DFT results

| Formula | Space group | Functional | Optical dielectric constant | Frequency of the lowest-lying optic mode at the zone centre [cm-1] | Maximum zone-center phonon frequency with LO-TO splitting [cm-1] |
|---|---|---|---|---|---|
| K2Mg(SeO3)2 | No. 166 | HSE06 | 2.75 | 65 | 862 |
| PbWO3(TeO3) | No. 8 | r2SCAN | 4.87 | 48 | 870 |